First-principles data

crystal & symmetry & functional & result \\
\hline
AsSe2Y3 & Immm & r2SCAN meta-GGA & occupation n_4d per Y atom 2.1; occupation n_4s per As atom 1.5; occupied As 4s band center relative to the Fermi level -11.68 eV; occupation n_4p per As atom 3.9; occupied As 4p band center relative to the Fermi level -3.53 eV; occupation n_4p per Se atom 4.6 \\
HfIn3Ir2Ti2 & Amm2 & r2SCAN meta-GGA & formation enthalpy -0.63 eV per atom \\
CsNiPuS3 & Cmcm & r2SCAN+rVV10 & cesium electric field gradient (V_zz) 7.44 ×10²¹ V/m²; Cs quadrupolar asymmetry parameter η_Q 0.62; size of the Cs NMR quadrupolar coupling C_Q 0.617 MHz; frequency of the uppermost Cs NQR line 0.127 MHz; nickel electric field gradient (V_zz) -11.0 ×10²¹ V/m²; Ni quadrupolar asymmetry parameter η_Q 0.30 \\
K3O6Sb2Sc & P-3m1 & r2SCAN meta-GGA & formation energy relative to the convex hull 0.0 meV/atom; cohesion energy 4.54 eV per atom; ρ 3.97 g/cm3; ΔE_f with SOC -2.138 eV per atom \\